At the HSE06 on r2SCAN geometries level, a Zn atom (bonded to 4 O at 1.90 to 2.28 Å) in a-InGaZnO₄ (low density, 5.24 g/cc) (quenched structure 7, no defects) (remark: such values missed their lab check; a learned potential made the glass) shows a ⁶⁷Zn C_Q of 30.1 MHz.